DFT results

1. scheelite-type scandium orthovanadate (I4₁/a), Zr-on-Sc substitution (Zr_Sc): r2SCAN with HSE06 band edges (remark: further charges may be stable) ZPL energy for hole capture by the 0 charge state 3.23 eV, relaxation energy for hole capture in charge state 0 0.72 eV, mean phonon energy E_ph for capture of a hole by the 0 charge state 84 meV, lower limit on the Huang–Rhys factor for hole capture by a center of charge 0 8.6, classical barrier ΔE_b for non-radiative hole capture in the 0 charge state 2.18 eV, free-to-bound emission peak (radiative hole capture, initial q = 0) 2.51 eV
2. tetragonal TiSn₂O₄ (P4₂/mbc), Ti-on-Sn antisite defect (Ti_Sn): r2SCAN with HSE06 band edges (remark: further charges may be stable) ZPL energy for hole capture by the +1 charge state 1.12 eV, relaxation energy for hole capture in charge state +1 0.78 eV, mean phonon energy E_ph for capture of a hole by the +1 charge state 67 meV, lower limit on the Huang–Rhys factor for hole capture by a center of charge +1 11.7, classical barrier ΔE_b for non-radiative hole capture in the +1 charge state 0.04 eV
3. orthorhombic SbO(AsO₄) (P2₁2₁2₁), As-on-Sb antisite defect (As_Sb): r2SCAN with HSE06 band edges zero-phonon line for electron capture in charge state +1 2.88 eV, d_FC (electron capture, initial charge state +1) 1.31 eV, avg. phonon energy (e⁻ capture at q = +1) 59 meV, HR factor S, lower limit (e⁻ capture, charge state +1) 22.2, classical ΔE_b for nonradiative electron capture at charge +1 0.47 eV, luminescence peak if a centre of charge +1 captures an electron radiatively 1.57 eV
4. monoclinic Zr₃O₃N₂ (Cm), N vacancy (V_N), crystallographic site 2a located at 0.56, 0, 0.36: r2SCAN with HSE06 band edges (remark: further charges may be stable) zero-phonon line for electron capture in charge state +3 2.18 eV, d_FC (electron capture, initial charge state +3) 0.74 eV, avg. phonon energy (e⁻ capture at q = +3) 58 meV, HR factor S, lower limit (e⁻ capture, charge state +3) 12.9, classical ΔE_b for nonradiative electron capture at charge +3 0.70 eV, luminescence peak if a centre of charge +3 captures an electron radiatively 1.44 eV
5. orthorhombic LaSi₂P₆ (Cmc2₁), La vacancy (V_La), crystallographic site 4a located at 0, 0.31, 0.98: r2SCAN with HSE06 band edges (remark: further charges may be stable) ZPL energy for hole capture by the -3 charge state 1.00 eV, relaxation energy for hole capture in charge state -3 0.10 eV, free-to-bound emission peak (radiative hole capture, initial q = -3) 0.90 eV, emission bandwidth at 300 K for hole capture by a center of charge -3 0.17 eV
6. cubic dysprosium sesquioxide, Al at an interstitial site (Alᵢ): DD-RSH-CAM ZPL energy for hole capture by the +2 charge state 5.25 eV, relaxation energy for hole capture in charge state +2 1.17 eV, mean phonon energy E_ph for capture of a hole by the +2 charge state 49 meV, lower limit on the Huang–Rhys factor for hole capture by a center of charge +2 23.6, classical barrier ΔE_b for non-radiative hole capture in the +2 charge state 3.57 eV, free-to-bound emission peak (radiative hole capture, initial q = +2) 4.08 eV
7. triclinic La₂W₂O₉, Zr-on-La substitution (Zr_La), 2i site at (0.34, 0.85, 0.74): r2SCAN with HSE06 band edges (remark: further charges may be stable) ZPL energy for hole capture by the 0 charge state 3.60 eV, relaxation energy for hole capture in charge state 0 0.92 eV, mean phonon energy E_ph for capture of a hole by the 0 charge state 75 meV, lower limit on the Huang–Rhys factor for hole capture by a center of charge 0 12.2, classical barrier ΔE_b for non-radiative hole capture in the 0 charge state 1.94 eV, free-to-bound emission peak (radiative hole capture, initial q = 0) 2.68 eV
8. rhombohedral Li₂TaNbO₆ (R3), F-on-O substitution (F_O), Wyckoff site 9b, x = 0.05, y = 0.34, z = 0.78: r2SCAN with HSE06 band edges (remark: further charges may be stable) ZPL energy for hole capture by the 0 charge state 4.32 eV, relaxation energy for hole capture in charge state 0 0.75 eV, mean phonon energy E_ph for capture of a hole by the 0 charge state 93 meV, lower limit on the Huang–Rhys factor for hole capture by a center of charge 0 8.1, classical barrier ΔE_b for non-radiative hole capture in the 0 charge state 4.28 eV, free-to-bound emission peak (radiative hole capture, initial q = 0) 3.58 eV